DFT results

[DFT (r2SCAN)] Ag2In2Zr2TeSe5 (Pm): orientationally averaged effective hole mass (harmonic average) = 0.451 m₀, maximum zone-centre vibrational frequency of the computational cell = 221.9 cm^-1, energy of mixing ΔE_mix (reference states: AgInZrTe3 and AgInZrSe3, both in space group P21/m) = 21.67 meV atom⁻¹
[DFT (r2SCAN)] Na3Cd2Cl7 (I4/mmm) (remark: doubtful): orientationally averaged effective hole mass (harmonic average) = 2.106 m₀
[r2SCAN+rVV10] Rb2GeF4Br2 (I4/mmm) (remark: doubtful): orientationally averaged effective hole mass (harmonic average) = 3.167 m₀
[DFT (r2SCAN)] CsKPbF6 (P312) (remark: doubtful: two programs disagree under PBEsol): orientationally averaged effective hole mass (harmonic average) = 4.524 m₀
[DFT (r2SCAN)] SrAl2P2 (R-3m): orientationally averaged effective hole mass (harmonic average) = 0.216 m₀
[GAM] RbCd2BO3Cl2 (R32): orientationally averaged effective hole mass (harmonic average) = 2.292 m₀
[rev-vdW-DF2] InAl5N4P2 (R3): orientationally averaged effective hole mass (harmonic average) = 0.762 m₀
[DFT (r2SCAN)] NaLaHfO4 (P4/nmm) (remark: doubtful): orientationally averaged effective hole mass (harmonic average) = 6.743 m₀